| Crystal | Space group | Case | Method | Remark | Orientationally averaged effective hole mass (harmonic average) [m_0] |
|---|---|---|---|---|---|
| cubic Na₃BiSe₃ | #198 | under 1 GPa | DFT-PBE | doubtful | 1.589 |